Simulation summary

Calculations on Cr₃B₂(2 0 1) surface (P4/mbm) with PET-MAD, on structures that it relaxed and DFT didn't (remark: on (201), next to B and Cr) yield a N₂ dissociation barrier starting from the gas-phase molecule, with energies and relaxed structures from a machine-learned interatomic potential of 0.25 eV, a MLIP activation barrier E_a for dissociation of adsorbed N₂ at MLIP-optimized geometries of 0.90 eV, an energy of the N₂ dissociation transition state, optimised and evaluated with a machine-learned interatomic potential of 0.248 eV and a dissociative adsorption energy of N₂ with fragments on neighboring sites, relaxed and evaluated with a machine-learned potential of -1.74 eV. With r2SCAN, we obtain for the (0001) surface of Zr2Fe3Si (P63/mmc) an E_ad of F using r²SCAN of -2.248 eV. Calculations on Sc₂Ni₆Ge(0 0 1) surface (C2/m) with RPBE yield a DFT-RPBE adsorption energy E_ads of O of -0.36 eV, a CO adsorption energy (RPBE) of -1.90 eV and a RPBE ΔΔE_ads (O − CO) of 1.54 eV. With r2SCAN, we obtain for Al₁₅RhTi₈O₄₀(1 0 0) surface (Cm) a surface energy per unit area of 1.1 J/m^2. Calculations on ordered Ge₀.₅Si₀.₅O₂ (P3₁21) with an optimally tuned hybrid (PBE-based, with a spin-orbit correction) yield a theoretical difference between the minimum direct gap and the fundamental gap with the optimally tuned hybrid functional of 0.11 eV. Calculations on Ra₅Ta₄O₁₅ (P3̄m1) with DD-r2SCANH with spin-orbit coupling yield a theoretical energy gap of 5.3 eV. Calculations on a Ga atom occupying a Zr lattice site (Ga_Zr) in Pb₃ZrTi₂O₉ (Pmm2) with the study of a defect (r2SCAN, along one configuration coordinate) yield a defect emission linewidth (FWHM) at T = 300 K of 0.59 eV and a total Huang-Rhys (HR) factor of the defect centre of 29.3. Calculations on ZnMnO3 (R-3) with r2SCAN+rVV10 (remark: the magnetic order is undecided) yield a magnetization M of 0.6 μ_B/atom. With HSEsol, we obtain for Mg5Se4S (Cmc21) an average volume per atom of 25 Å³ per atom. With r2SCAN+rVV10, we obtain for Ga₃V(NO₂)₄(NO₃)₁₆(1 1 1) surface (C2) (remark: perhaps lowered by a distortion) a surface energy per unit area of 0.2 J/m^2. With PBEsol, we obtain for the (20-1) surface of Hf3NiGe3 (C2/m) (no spin) a surface energy per unit area of 1.7 J/m^2. Calculations on ordered MgTe₀.₇₅Se₀.₂₅(1 1 0) surface (Pmn2₁) with r2SCAN+rVV10 yield a surface energy per unit area of 0.5 J/m^2. Calculations on Ag₂CdGeTe₄ (I4̄) with HSE06 yield a theoretical energy gap of 0.8 eV. Calculations on Mo₁₆Ni₃₁In (Fmm2) (spin-paired calculation) with r2SCAN yield an average volume per atom of 12 Å³ per atom. With PBEsol, we obtain for Ti₃B₂(3 0 1) surface (P4/mbm) a surface energy per unit area of 2.8 J/m^2. Calculations on V₅GaC₂(0 0 1) surface (Immm) with r2SCAN yield a surface energy per unit area of 2.4 J/m^2. Calculations on a neutral Al vacancy (V_Al) in ordered AgGa₀.₅Al₀.₅Te₂ (I4̄) (Al-rich) with r2SCAN+rVV10 yield a formation energy E_f of 3.0 eV. Calculations on hexagonal tungsten disilicide (spin-paired calculation) with r2SCAN+rVV10 yield a crystallographic density D_x of 10.01 g/cm^3 and an atomization energy per atom of 6.27 eV atom⁻¹. In the lab, WSi2 (CrSi2 type (C40), P6222) shows a density of 10.12 g/cm³ (X-ray density). With r2SCAN+rVV10, we obtain for C14 HfAl2 (P63/mmc) an average volume per atom of 17 Å³ per atom. With r2SCAN, we obtain for PrRh2Pb (Fm-3m) a crystallographic density D_x of 11.42 g/cm^3, a signed distance to the hull of all other phases (positive above) of 113 meV per atom and a N(E_F) of 0.64 per eV per atom. Calculations on KAg₂Te₂ (I4/mmm) with r2SCAN+rVV10 yield a shear modulus μ of 11 GPa and a Young's modulus of 29 GPa. With r2SCAN+rVV10, we obtain for MnGe₂Se₄ (R3̄m) an average volume per atom of 22 Å³ per atom. Calculations on Li₂₄FeNb₇O₃₂ (R3m) with r2SCAN (remark: the magnetic order is undecided) yield a highest magnetic moment on any atom of 2.25 μB, a net magnetization of 0.06 T and an energy by which FM order is favored over the best competing order of 0.0 meV per magnetic atom. With r2SCAN, we obtain for hexagonal cadmium telluride(112̄0) surface a surface energy per unit area of 0.2 J/m^2. With vdW-DF3-opt2, we obtain for Ga2AlTe3 (C2/m) an average volume per atom of 31 Å³ per atom. Calculations on MgPt₄Cu(1 3 1) surface (Cmmm) with r2SCAN yield a r2SCAN-calculated energy of nondissociative adsorption of CH₄ of -0.11 eV. With r2SCAN+U, we obtain for BaNiO₂(1 1 0) surface (Cmcm) (spin-paired calculation) a surface energy per unit area of 0.8 J/m^2. Calculations on NiIn₁₈Mo₂O₃₆ (P1) with r2SCANh (remark: the magnetic order is undecided) yield a highest magnetic moment on any atom of 0.69 μB, a net magnetization of 0.03 T and an energy by which FM order is favored over the best competing order of 10 meV per magnetic atom. With r2SCAN, we obtain for stannite Cu2HgGeTe4 (I-42m) an incompressibility of 51 GPa. Calculations on ThAs (thorium monoarsenide) (Fm3̄m) with RPA on RPBE's orbitals, for r2SCAN's lowest face yield an E_surf (RPA) of 1.03 J/m^2. Calculations on CsScW₂O₈ (P3̄m1) with HSE06 yield an average volume per atom of 21 Å³ per atom. Calculations on Y₃Cu₅ (Cmcm) with r2SCAN yield an average volume per atom of 19 Å³ per atom.